| Compound | Space group | Functional | Remark | Lowest Γ-point phonon frequency excluding acoustic modes (imaginary reported as negative) [cm^-1] |
|---|---|---|---|---|
| CdCsLiO2 | P-1, #2 | SevenNet-l3i5 (machine-learned potential) | - | 39.69 |
| CdISbSe2 | C2/m, #12 | PET-OMAD-S (machine-learned potential) | - | 25.66 |
| Al2Mg2Zn3 | C2/m, #12 | SevenNet-l3i5 (machine-learned potential) | doubtful: it relaxed to a cell whose proportions differ from the given one's by over 8% | 46.02 |
| In4LaPd | Cmcm, #63 | PET-OMat-S (machine-learned potential) | - | 43.26 |
| Rh2In2Sn | P-3m1 | PET-OMAD-S (machine-learned potential) | - | 109.2 |
| AgBGeO4 | I-4, #82 | MACE-MPA-0+D3(BJ) (machine-learned potential) | - | 85.02 |
| TaFePt2 | I4/mmm | GGA-PBEsol | - | 98.30 |
| Na3GaI4 | I4/mmm | MACE-MPA-0 (machine-learned potential) | - | 34.18 |
| RuFeP4 | P2/m | SevenNet-0 (machine-learned potential) | - | 66.88 |
| BaGa2Ge2 | Cmcm, #63 | PET-MAD-S 1.6 (machine-learned potential) | - | 61.37 |
| GaNi2Pt | I-4m2, #119 | GGA-PBEsol | - | 133.0 |
| O4TiV | C2221, #20 | SevenNet-0 (machine-learned potential) | - | -76.63 |
| Al2AuGaLa | Imm2, #44 | GGA-PBEsol | - | 68.20 |
| RuRh4Al5 | P4/mmm | GGA-PBEsol | - | 80.89 |
| AlCu5Ni6 | Immm, #71 | GGA-PBEsol | - | 125.4 |
| CaPZn | C2/m, #12 | N12 | - | 127.7 |